{"formula": "Sr2Ca6Pd", "sg": "Fm-3m", "xc": "r2SCAN meta-GGA", "bare intraband plasma frequency ħω_p [eV]": 3.13, "energy of the lowest plasmon mode [eV]": 4.33, "energy width of the transparent range above the plasmon [eV]": 0.00, "localized surface plasmon resonance quality factor −ε1/ε2 at 633 nm": 1.6, "αs (opaque sample) [%]": 30, "visible transmittance T_vis at a film thickness of 10 nm [%]": 61}
{"formula": "orthorhombic Ta-Rh-Pd compound Ta6Rh5Pd", "sg": "No. 71", "xc": "r2SCAN meta-GGA", "ρλ figure of merit along the worst transport axis [×10⁻¹⁶ Ω m²]": 8.31}
{"formula": "rhombohedral sodium promethium terbium sulfide Na4Pm3TbS8", "sg": "No. 166", "xc": "r2SCAN meta-GGA", "electron eff. mass (ab plane) [m0]": 0.58, "me* along c [m0]": 0.79}
{"formula": "hexagonal Nb-Pt-Ga compound NbPtGa", "sg": "No. 187", "xc": "r2SCAN meta-GGA", "formation energy per atom [eV atom⁻¹]": -0.64}
{"formula": "tetragonal strontium magnesium gold silicide SrMgAuSi2", "sg": "No. 119", "xc": "r2SCAN meta-GGA", "formation energy per atom [eV atom⁻¹]": -0.52}
{"formula": "AgSn2Se4", "sg": "I-4", "xc": "r2SCAN+rVV10", "visible transmittance T_vis at a film thickness of 10 nm [%]": 49, "hyperbolic spectral bandwidth Δ(ħω) [eV]": 0.52, "average interband contribution to Im(ε) in the 800–2500 nm range": 1.5}
{"formula": "Cu5F8", "sg": "C2/m", "xc": "r2SCAN meta-GGA", "mass per unit volume [g cm⁻³]": 4.64}
{"formula": "monoclinic magnesium cobalt boride Mg2Co12B7", "sg": "No. 6", "xc": "r2SCAN meta-GGA", "NN Co–B separation [Å]": 1.98, "NN Mg–B separation [Å]": 2.61}
{"formula": "hexagonal gadolinium cadmium aluminum sulfide Gd3CdAlS7", "sg": "No. 173", "xc": "HSE06 hybrid DFT", "computed Eg [eV]": 3.31}
{"formula": "Li2CrV(PO4)2(OH)2", "sg": "P-1", "xc": "r2SCAN+U", "saturation magnetization [T]": 0.34}
{"formula": "tetragonal calcium tantalum iridium germanide Ca2TaIr4Ge3", "sg": "No. 115", "xc": "r2SCAN meta-GGA", "lightness in the CIE L*a*b* color space": 74, "CIELAB a*": 7, "b* coordinate in CIELAB colour space": 4, "CIELAB chroma": 8}
{"formula": "Yb3Ni6Si2", "sg": "Im-3m", "xc": "r2SCAN meta-GGA", "N(EF) with SOC [per eV per atom]": 1.86}
{"formula": "monoclinic plutonium (Pu)", "sg": "No. 11", "xc": "r2SCAN meta-GGA", "formation energy per atom [eV atom⁻¹]": -0.04}
{"formula": "monoclinic Hf-Au-In compound HfAu4In", "sg": "No. 12", "xc": "r2SCAN meta-GGA", "N(EF) with SOC [per eV per atom]": 0.18}
{"formula": "monoclinic Cr(Se2O5)(SeO4)", "sg": "No. 9", "xc": "r2SCAN meta-GGA", "Cr-site Vzz [×10²¹ V/m²]": 6.90, "(Vxx − Vyy)/Vzz at the Cr site": 0.99, "Cr quadrupolar coupling constant CQ (absolute value) [MHz]": 25.0, "highest Cr NQR frequency [MHz]": 14.4}
{"formula": "La2Pd2Ga", "sg": "C2/m", "xc": "r2SCAN meta-GGA", "interband ε2 at 0.5 eV": 81, "interband ε2 at 0.75 eV": 60, "interband ε2 at 1 eV": 45, "interband ε2 at 1.25 eV": 35, "interband ε2 at 1.5 eV": 24, "interband ε2 at 2 eV": 13}